Calculated properties

| compound | symmetry | functional | result |
|---|---|---|---|
| Sm2NiMnO6 | P21/c | r2SCAN+U | bulk modulus B 186 GPa |
| Y3SBr7 | P3m1 | r2SCAN+rVV10 | minimum yttrium–sulfur bond distance d_min 2.62 Å; minimum yttrium–bromine bond distance d_min 2.80 Å |